Computed values

With rev-vdW-DF2, we obtain for SiN adsorbate on CoSi2(111), Si-terminated (remark: this method missed its lab check) a formation energy (against NH3(g), SiH4(g) and H2(g)) of 0.13 eV.

With RPBE on r²SCAN geometries, we obtain for the point defect Co_Cu in CuAl2 [I4/mcm] (remark: not checked against measurements) a solution energy (against bulk Co and bulk Cu) of -0.67 eV.